Computed values

When the gas-phase dissociative electron attachment e⁻ + InMe2(OH) → InMe2⁻ + OH is calculated with B2GP-PLYP-D3(BJ)//ωB97X-D3(BJ) (remark: not checked against measurements), the thermochemical onset at 0 K is 2.74 eV.

When the Pd interstitial in monoclinic HfO2 in P2_1/c is calculated with G0W0 from r²SCAN + r²SCAN relaxation energies (remark: a lower state may be missing; less sure for a partly filled d or f shell; the host's gap may be too narrow; not converged with the cell's size; not checked against measurements), the (0/2-) level relative to the valence band maximum is 5.16 eV.

When an N atom (in C3H10NSi; bonded to H and Si, and to Si of the surface) of reacted SiMe3(NHSiMe3) (split into C3H9Si (on Si) and C3H10NSi (on Si)) on clean Si(100)-p(2×2) with buckled dimers (adsorbate coverage of 0.85 per nm²) is calculated with PBEsol ΔSCF on r²SCAN+rVV10 geometries (remark: its lab check passed, but had no case like this; other products may be lower), the nitrogen 1s ionisation energy referred to the adsorbate-free surface's vacuum level after calibration against a single measured line is 402.48 eV.

When the reaction O-H* + SiMe3(NMe2) → O-SiMe3* + HNMe2 (first ligand exchange) on α-quartz SiO2(0001) with 9.7 geminal silanols per nm² (cell cross-section 1.44 nm² parallel to the surface) is calculated with ωB97M-V//r²SCAN+rVV10 (remark: not checked against measurements), the adsorption energy of the reactant before it reacts (negative values mean binding) is -0.69 eV, the reaction energy from separated reactants to separated products is -0.87 eV, the reaction energy ΔE, separated reactants → adsorbed products (before desorption) is -1.22 eV and the energy needed to release the adsorbed product into the gas phase is 0.35 eV.

When the gas-phase ion-pair formation e⁻ + MoCl3(OMe) → MoCl3⁻ + OCH3⁺ (rearranged) + e⁻ is calculated with PBE0-D3(BJ)//ωB97X-D3(BJ) (remark: not checked against measurements), the thermochemical onset at 0 K is 8.13 eV.

We ran HSE06 on r²SCAN geometries on an O atom (bonded to 1 In and 2 Ga at 1.86 to 2.13 Å) in amorphous InGaZnO4 (cooled at 3 K/ps) (defect-free, quenched sample 7) (remark: such values missed their lab check; a learned potential made the glass) and found that its NQCC C_Q for ¹⁷O is 6.17 MHz.

When the dissociative (e,2e) reaction of gas-phase CaF2 leading to neutral CaF and the F⁺ ion is calculated with CCSD(T)//ωB97X-D3(BJ) (remark: not checked against measurements), the thermochemical onset at 0 K is 23.39 eV.

We ran rev-vdW-DF2 on O atom transfer from adsorbed WO2F to the Si-terminated (112) surface of tetragonal WSi2, leaving WOF* (remark: this method missed its lab check; the saddle has no imaginary mode on a rigid slab; the surface itself rearranges; the barrier may be too low, as DFT didn't follow the whole path) and found that its ETS − EIS, with the adsorbed reactant as initial state is 1.11 eV.

We ran ωB97M-V/SMD//B3LYP-D4 on the reaction of the HF2⁻ anion with GeF3–SnH3 (model compound for GeSn) that cleaves the Ge–Sn linkage in water (3 extra explicit H2O, [etchant] = 1 M, associative pathway) (remark: this method missed its lab check) and found that its relative Gibbs energy of the pre-reactive complex (25 °C, separated reactants as zero) is 22.4 kJ mol⁻¹, its free energy of TS1 (Ge–F formation with H transfer) relative to the isolated reactants at 25 °C is 23.0 kJ mol⁻¹, its ΔG of the first intermediate (adduct) vs. separated reactants at 25 °C is 3.5 kJ mol⁻¹, its free energy of the Ge–F bond-forming/H-transfer transition state TS2 at 25 °C relative to the reactants at infinite separation is 25.5 kJ mol⁻¹, its free energy of intermediate 2 (an adduct) with respect to the isolated reactants at 25 °C is 20.6 kJ mol⁻¹ and its G_rel of the 3rd TS (Ge-Sn bond-breaking step, T = 25 °C, zero at isolated reactants) is 114.9 kJ mol⁻¹.

When the addition OsO4(g) + BH3(g) → OsH(O)3(BH2O)(g) is calculated with PBE0-D3(BJ)//ωB97X-D3(BJ) (remark: not checked against measurements; DFT didn't confirm the whole path), the enthalpy of the singlet transition state for step 2 of 2 relative to the separated reactants at 298 K is -18.4 kJ mol⁻¹.

When the gas-phase ion-pair formation e⁻ + AlMeBr2 → AlBr2⁻ + CH3⁺ + e⁻ is calculated with CCSD(T)//ωB97X-D3(BJ) (remark: not checked against measurements), the thermochemical onset at 0 K is 10.82 eV.

When Re incorporated on the Si sublattice in zinc blende Ge0.5Si0.5 (ordered approximant, net defect charge -1 e) is calculated with r²SCAN + T-matrix (remark: not checked against measurements; the real, disordered material conducts heat much less well), the phonon frequency at the scattering resonance is 2.0 THz.

When an O atom (bonded to 2 In and 1 Zn at 1.92 to 2.15 Å) in amorphous indium gallium zinc oxide with an atomic ratio of In:Ga:Zn = 3:1:2 (quenched sample no. 4, free of defects) is calculated with DFT-r2SCAN (remark: such values missed their lab check; a learned potential made the glass; the sign means little, as η is near 1), the NQCC C_Q for ¹⁷O is -4.84 MHz and the quadrupolar asymmetry is 0.96.

When the V solute–vacancy exchange jump into a neighboring Ru site of Ru in P6_3/mmc (migration path of 2.64 Å, initial-to-final site vector (0.33, 0.67, 0.5) in crystal coordinates) is calculated with DFT-PBEsol (remark: not checked against measurements), the migration barrier is 1.20 eV.

When an O atom (bonded to 2 In, 1 Ga and 1 Zn; 3.45 Å from the defect) at interstitial H (charge +1; as a hydroxyl; nearest metals Zn at 2.5 Å, Zn at 2.5 Å, In at 2.5 Å, Ga at 2.8 Å and Ga at 2.8 Å) in amorphous indium gallium zinc oxide with an atomic ratio of In:Ga:Zn = 4:2:3 is calculated with LAK on r²SCAN geometries (remark: such values missed their lab check; a learned potential made the glass; the sign means little, as η is near 1), the NQCC C_Q for ¹⁷O is -2.28 MHz.

We ran DFT-r2SCAN on slip along [001] on the (010) plane of TiO2 in P4_2/mnm (slip between atomic layers separated by 0.90 Å) (remark: not checked against measurements; the crystal is soft or unstable, so it depends on the cell's height) and found that its γ_usf with in-plane atomic positions held fixed and relaxation along the plane normal is 1888 mJ/m², its normalized displacement at the GSFE curve maximum, with atoms relaxed only normal to the fault plane is 0.5 and its maximum restoring stress, relaxation along the plane normal only is 20.37 GPa.